Calculated properties

Mo(110), with half a layer of O in threefold hollows (2×1), then modified (added F: 3.6 per nm²), recoil ejection of F from the surface, kick along the outward normal to the F atom, which has 3 F-Mo bonds to the surface and is outermost, 1.12 nm² cell at 0 K, one trajectory after a recoil of 5.296 eV | r²SCAN molecular dynamics | F restoring force (t = 7.57 fs) 2.73 eV/Å | F restoring force (t = 16.35 fs) 2.49 eV/Å | F restoring force (t = 25.29 fs) 1.87 eV/Å | F restoring force (t = 38.72 fs) 0.81 eV/Å | F restoring force (t = 54.82 fs) 0.33 eV/Å